Crystal	Space group	Case	Functional	Result
Ti4CuAu3 (110)	P4mm, No. 99	-	PBEsol	work function Φ 4.53 eV
ordered Sn0.75Ge0.25S2	P-3m1, No. 164	-	r2SCAN+rVV10	modulus of elasticity in shear 23 GPa; Young's modulus 58 GPa
GaBAs2	I-42d, No. 122	-	r2SCAN	theoretical density 5.40 g/cm^3; energy above the convex hull of competing phases 114 meV atom⁻¹; cohesive energy 3.87 eV/atom
Ca7CuMg16F48 (20-1)	C2/m, No. 12	-	r2SCAN	specific surface energy 0.56 J/m2
Ti2RuAu2 (105)	I4/mmm, No. 139	-	r2SCAN	specific surface energy 1.70 J/m2
Mg11Zn4InS16	I-42m, No. 121	-	r2SCAN	theoretical density 2.69 g/cm^3; cohesive energy 3.69 eV/atom
MnIn17Ga18As35Te	Pm, No. 6	-	r2SCAN+rVV10	net magnetization 0.00 μB per atom
VW4Ge2Si (310)	I4/mcm, No. 140	-	PBEsol	specific surface energy 2.49 J/m2
K3In2AlTe6	I4/mcm, No. 140	-	r2SCAN+rVV10	net magnetization 0.00 μB per atom
Cu2BeSiTeSe3	Pc, No. 7	carriers: holes	HSE06 with spin-orbit coupling where it matters, at 300 K	valence-band DOS effective mass md* from HSE06 0.51 mₑ
MgNi2Ga (110)	Fm-3m, No. 225	ISPIN = 1	r2SCAN	specific surface energy 1.32 J/m2
SrHg2In	Cmcm	-	r2SCAN+rVV10	modulus of elasticity in shear 21 GPa; Young's modulus 55 GPa
Cs3GaNb4W4O24	P1, No. 1	-	r2SCAN+U	atomic volume 15.8 Å3/atom
CuAlP2Se6	R3, No. 146	-	r2SCAN	modulus of elasticity in shear 15 GPa; Young's modulus 37 GPa
Cu2CdGeO4 (010)	P2/c, No. 13	-	r2SCAN	specific surface energy 0.76 J/m2
CdIn4As4Te	I-4, No. 82	-	r2SCAN+rVV10	enthalpy of formation -0.35 eV/atom